DFT results

r2SCAN+rVV10 run on MoMn3As3 [C2/m, monoclinic] finished: net magnetic moment = 1.0 μB/atom
SCAN run on La4Ga2SbP [Amm2, orthorhombic] finished: net magnetic moment = 0.0 μB/atom
GGA-PBEsol run on MgV2S3 [R-3c, rhombohedral] finished: net magnetic moment = 0.0 μB/atom
r²SCAN run on MgOs2O6 [C2/m, monoclinic] finished: net magnetic moment = 0.0 μB/atom